First-principles data

When Mg2CdZnO4 (space group C2/m) is calculated with MACE-MPA-0 (machine-learned potential), the B0 is 146 GPa.
When orthorhombic Ti3MoSi4 (space group Pmmm) is calculated with PET-MAD-S 1.6 (machine-learned potential), the formation energy per atom is -0.4 eV/atom.
When rhombohedral ScGa2AlO6 (space group R3) ([11-20] axis strained uniaxially by +0.5%) is calculated with GGA-PBE, the calculated minimum direct band gap is 3.873 eV.
We ran GGA-PBEsol on trigonal Pb2GeS3 (space group P-3m1) (biaxially strained by -2.4% in the (0001) plane) and found that its atomic volume is 23 A^3/atom.